crystal & method & remark & shortest bond between an Mo atom of the adsorbate and an Mo atom of the surface [Å] & shortest F–Mo bond length between adsorbate and surface [Å] & length of the longest Mo-F bond within the adsorbed species [Å] \\
\hline
MoF4 adsorbed on Mo(321) & rev-vdW-DF2 & some starts fell apart, so it may be short-lived & 2.56 & 2.09 & 2.09 \\